Calculated properties

[r2SCAN+U] Li3CrF6 (space group Pna21) (remark: the magnetic order is undecided): net moment = 0.0 μB per atom
[r2SCAN+rVV10] TaOCl₃ (space group Immm, no. 71): net moment = 0.0 μB per atom
[HSE06] LiNbO3-type LiTaO₃: net moment = 0.0 μB per atom
[r2SCAN+rVV10] Tl₃PS₄ (space group R3m, no. 160): net moment = 0.0 μB per atom
[r2SCAN+D4] Hg₂MoO₄ (space group P2/c, no. 13): net moment = 0.0 μB per atom
[r2SCAN+rVV10] LiIn₂SbSe₂ (space group I4̄m2, no. 119): net moment = 0.0 μB per atom
[r2SCAN+rVV10] ScInCl₆ (space group R3, no. 146): net moment = 0.0 μB per atom
[r2SCAN+rVV10] LiI·H2O (space group Pmma): net moment = 0.0 μB per atom
[r2SCAN+rVV10] Cs2BaMgCl6 (space group Fm-3m): net moment = 0.0 μB per atom
[r2SCAN+rVV10] Ti₂CSb₂ (space group P3̄m1, no. 164): net moment = 0.0 μB per atom
[PBEsol] ScAlO₃ (space group R3c, no. 161): net moment = 0.0 μB per atom
[r2SCAN] Rb2Al2O(BO3)2 (space group P312): net moment = 0.0 μB per atom
[r2SCAN+rVV10] Li2Zr(CN2)3 (space group R-3c): net moment = 0.0 μB per atom
[r2SCAN] Cu5Al (space group P-62m): net moment = 0.0 μB per atom
[r2SCAN] K₂AgSbS₃ (space group P2₁3, no. 198): net moment = 0.0 μB per atom
[PBEsol] Rb₂CdIn₄As (space group P4/nmm, no. 129): net moment = 0.0 μB per atom
[PBEsol] ZrO(SO₄) (space group I4̄m2, no. 119): net moment = 0.0 μB per atom
[r2SCAN+D4] SbOF (space group Pca2₁, no. 29): net moment = 0.0 μB per atom
[r2SCAN] LiCaCl₃ (space group C2/m, no. 12): net moment = 0.0 μB per atom
[HSE06] CaMg2As2 (space group P-3m1): net moment = 0.0 μB per atom
[r2SCAN] CaAl₃B (space group I4mm, no. 107): net moment = 0.0 μB per atom
[HSE06+D3] Te3SeO8 (space group P21): net moment = 0.0 μB per atom
[optB86b-vdW] BaSnP (space group P4/nmm): net moment = 0.0 μB per atom
[r2SCAN+rVV10] LiMo₃Se₃ (space group Imma, no. 74): net moment = 0.0 μB per atom